Calculated properties

When Ba3Si2B6O16 (P-1) is calculated with r2SCAN, the G is 50.6 GPa, the elastic modulus is 127 GPa, the Poisson's ratio (μ) is 0.26, the calculated density is 4.22 g/cm³, the inverse volume compressibility is 84.5 GPa and the elastic anisotropy index Aᵁ is 1.1. We ran r2SCAN on Ti2Ge (P63/mmc) and found that its G is 83.0 GPa, its elastic modulus is 207 GPa, its Poisson's ratio (μ) is 0.25, its calculated density is 5.96 g/cm³, its inverse volume compressibility is 137 GPa and its elastic anisotropy index Aᵁ is 0.17. When CsLiFeS2 (Cmme) is calculated with r2SCAN, the G is 20.3 GPa, the elastic modulus is 50.0 GPa, the Poisson's ratio (μ) is 0.23, the calculated density is 3.69 g/cm³, the inverse volume compressibility is 30.8 GPa and the elastic anisotropy index Aᵁ is 0.20. When YbMgPd (Pnma) is calculated with r2SCAN, the G is 26.4 GPa, the elastic modulus is 69.5 GPa, the Poisson's ratio (μ) is 0.32, the calculated density is 7.82 g/cm³, the inverse volume compressibility is 63.9 GPa and the elastic anisotropy index Aᵁ is 0.46. When In2HfI6 (R-3) is calculated with r2SCAN+rVV10, the G is 4.9 GPa, the elastic modulus is 13.1 GPa, the Poisson's ratio (μ) is 0.35, the calculated density is 5.42 g/cm³, the inverse volume compressibility is 13.7 GPa and the elastic anisotropy index Aᵁ is 3.2. Experiment gives ReO2 (P21/c) a density of 11.4 g/cm³ (distorted rutile). We ran r2SCAN on monoclinic rhenium dioxide and found that its G is 122 GPa, its elastic modulus is 312 GPa, its Poisson's ratio (μ) is 0.27, its calculated density is 11.1 g/cm³, its inverse volume compressibility is 225 GPa and its elastic anisotropy index Aᵁ is 2.8. When CuIn2Se3S (P1) is calculated with r2SCAN+rVV10, the G is 13.6 GPa, the elastic modulus is 36.7 GPa, the Poisson's ratio (μ) is 0.35, the calculated density is 5.34 g/cm³, the inverse volume compressibility is 39.4 GPa and the elastic anisotropy index Aᵁ is 1.3. We ran r2SCAN on Co2Al (P-3m1) and found that its G is 108 GPa, its elastic modulus is 269 GPa, its Poisson's ratio (μ) is 0.25, its calculated density is 7.00 g/cm³, its inverse volume compressibility is 177 GPa and its elastic anisotropy index Aᵁ is 0.81. We ran r2SCAN+rVV10 on Rb2CuCl3 (Pnma) and found that its G is 11.5 GPa, its elastic modulus is 29.6 GPa, its Poisson's ratio (μ) is 0.29, its calculated density is 3.42 g/cm³, its inverse volume compressibility is 23.5 GPa and its elastic anisotropy index Aᵁ is 0.32. When YMgPdIn (F-43m) is calculated with r2SCAN, the G is 18.1 GPa, the elastic modulus is 50.4 GPa, the Poisson's ratio (μ) is 0.39, the calculated density is 6.53 g/cm³, the inverse volume compressibility is 75.8 GPa and the elastic anisotropy index Aᵁ is 0.44. When Ba2Au4AlSi3 (P-4m2) is calculated with r2SCAN, the G is 41.6 GPa, the elastic modulus is 107 GPa, the Poisson's ratio (μ) is 0.28, the calculated density is 9.06 g/cm³, the inverse volume compressibility is 81.2 GPa and the elastic anisotropy index Aᵁ is 0.50. When YPd2Al2 (P4/nmm) is calculated with r2SCAN, the G is 21.8 GPa, the elastic modulus is 61.6 GPa, the Poisson's ratio (μ) is 0.41, the calculated density is 6.43 g/cm³, the inverse volume compressibility is 114 GPa and the elastic anisotropy index Aᵁ is 2.3. We ran r2SCAN on Sc2AgAu3 (P4mm) and found that its G is 49.7 GPa, its elastic modulus is 131 GPa, its Poisson's ratio (μ) is 0.32, its calculated density is 11.9 g/cm³, its inverse volume compressibility is 122 GPa and its elastic anisotropy index Aᵁ is 1.3. When LaPdZnSi2 (I-4m2) is calculated with r2SCAN, the G is 66.5 GPa, the elastic modulus is 167 GPa, the Poisson's ratio (μ) is 0.25, the calculated density is 6.69 g/cm³, the inverse volume compressibility is 113 GPa and the elastic anisotropy index Aᵁ is 0.22. When Y3Pd4Al7 (C2/m) is calculated with r2SCAN, the G is 45.3 GPa, the elastic modulus is 119 GPa, the Poisson's ratio (μ) is 0.32, the calculated density is 5.71 g/cm³, the inverse volume compressibility is 108 GPa and the elastic anisotropy index Aᵁ is 0.43. Experiment gives BiSb2 (R-3m) a density of 7.864 g/cm³ (282.85 K, specific gravity of Bi-Sb alloy). When BiSb2 (Cm) is calculated with r2SCAN+rVV10, the G is 22.2 GPa, the elastic modulus is 55.7 GPa, the Poisson's ratio (μ) is 0.25, the calculated density is 7.73 g/cm³, the inverse volume compressibility is 33.7 GPa and the elastic anisotropy index Aᵁ is 2.8. When C12H14Br2I4N2Pb (P21/c) is calculated with r2SCAN+rVV10, the G is 4.8 GPa, the elastic modulus is 12.8 GPa, the Poisson's ratio (μ) is 0.33, the calculated density is 3.17 g/cm³, the inverse volume compressibility is 11.6 GPa and the elastic anisotropy index Aᵁ is 2.4. When Zr3PdZn8 (R3m) is calculated with r2SCAN, the G is 60.7 GPa, the elastic modulus is 156 GPa, the Poisson's ratio (μ) is 0.28, the calculated density is 7.91 g/cm³, the inverse volume compressibility is 121 GPa and the elastic anisotropy index Aᵁ is 0.04. We ran r2SCAN on Tm2Pd2In (P4/mbm) and found that its G is 38.8 GPa, its elastic modulus is 103 GPa, its Poisson's ratio (μ) is 0.33, its calculated density is 10.5 g/cm³, its inverse volume compressibility is 98.6 GPa and its elastic anisotropy index Aᵁ is 0.19. When La2MnGaO6 (P21/c) is calculated with r2SCAN+U, the G is 79.6 GPa, the elastic modulus is 205 GPa, the Poisson's ratio (μ) is 0.29, the calculated density is 6.85 g/cm³, the inverse volume compressibility is 160 GPa and the elastic anisotropy index Aᵁ is 0.16. When Sr3CoRu2O9 (P-3m1) is calculated with r2SCAN+U, the G is 79.6 GPa, the elastic modulus is 205 GPa, the Poisson's ratio (μ) is 0.29, the calculated density is 6.06 g/cm³, the inverse volume compressibility is 160 GPa and the elastic anisotropy index Aᵁ is 0.01. When K5Te3 (I4/m) is calculated with r2SCAN+rVV10, the G is 11.2 GPa, the elastic modulus is 27.9 GPa, the Poisson's ratio (μ) is 0.24, the calculated density is 3.24 g/cm³, the inverse volume compressibility is 18.0 GPa and the elastic anisotropy index Aᵁ is 0.10. When Sr3Nb2VO9 (P-3m1) is calculated with r2SCAN+U, the G is 96.6 GPa, the elastic modulus is 241 GPa, the Poisson's ratio (μ) is 0.25, the calculated density is 5.55 g/cm³, the inverse volume compressibility is 159 GPa and the elastic anisotropy index Aᵁ is 0.15. We ran r2SCAN on BaSr3O4 (Cmmm) and found that its G is 52.0 GPa, its elastic modulus is 130 GPa, its Poisson's ratio (μ) is 0.25, its calculated density is 5.29 g/cm³, its inverse volume compressibility is 88.0 GPa and its elastic anisotropy index Aᵁ is 0.05. We ran r2SCAN on NbIrZn2 (F-43m) and found that its G is 34.4 GPa, its elastic modulus is 97.6 GPa, its Poisson's ratio (μ) is 0.42, its calculated density is 11.7 g/cm³, its inverse volume compressibility is 197 GPa and its elastic anisotropy index Aᵁ is 26. We ran r2SCAN on SrRuTaO6 (P312) and found that its G is 45.4 GPa, its elastic modulus is 119 GPa, its Poisson's ratio (μ) is 0.31, its calculated density is 6.08 g/cm³, its inverse volume compressibility is 93.5 GPa and its elastic anisotropy index Aᵁ is 1.1. When Sr6YMn(BO3)6 (P-1) is calculated with r2SCAN+U, the G is 46.3 GPa, the elastic modulus is 118 GPa, the Poisson's ratio (μ) is 0.27, the calculated density is 4.30 g/cm³, the inverse volume compressibility is 85.0 GPa and the elastic anisotropy index Aᵁ is 0.29. We ran r2SCAN on Ti2Nb3Cu2 (C2/m) and found that its G is 42.2 GPa, its elastic modulus is 116 GPa, its Poisson's ratio (μ) is 0.37, its calculated density is 7.46 g/cm³, its inverse volume compressibility is 146 GPa and its elastic anisotropy index Aᵁ is 0.14. We ran r2SCAN on CaPt4Ga6 (P-6m2) and found that its G is 31.8 GPa, its elastic modulus is 88.4 GPa, its Poisson's ratio (μ) is 0.39, its calculated density is 11 g/cm³, its inverse volume compressibility is 136 GPa and its elastic anisotropy index Aᵁ is 0.55. We ran r2SCAN on CaSc4Pt5 (P4/mmm) and found that its G is 45.0 GPa, its elastic modulus is 120 GPa, its Poisson's ratio (μ) is 0.34, its calculated density is 10.8 g/cm³, its inverse volume compressibility is 124 GPa and its elastic anisotropy index Aᵁ is 0.16. We ran r2SCAN on Pt2Cu3Zn4 (C2/m) and found that its G is 50.9 GPa, its elastic modulus is 138 GPa, its Poisson's ratio (μ) is 0.36, its calculated density is 11.8 g/cm³, its inverse volume compressibility is 163 GPa and its elastic anisotropy index Aᵁ is 1.7. We ran r2SCAN+rVV10 on K3GeTe3 (C2/c) and found that its G is 9.8 GPa, its elastic modulus is 23.6 GPa, its Poisson's ratio (μ) is 0.20, its calculated density is 3.70 g/cm³, its inverse volume compressibility is 12.6 GPa and its elastic anisotropy index Aᵁ is 0.84.